Calculated properties

Task: estimate the WC result for Sr2Ca2Sb2S (I4/mmm, no. 139).
Answer: theoretical direct gap E_g,dir 1.086 eV

Q: What does HSE06 give for TlF (P63/mmc, no. 194)?
A: The theoretical direct gap E_g,dir is 3.934 eV.